First-principles data

At the ωB97X-D3(BJ) level, the gas-phase reaction MoOCl4 + SiF(OH)(OSiH3)2 → Mo(OSiF(OSiH3)2)(OH)Cl4 (second reactant: a molecular model of a silanol beside a fluoride; surface modeled: silica) shows a zero-point contribution to the reaction enthalpy of 6.2 kJ/mol.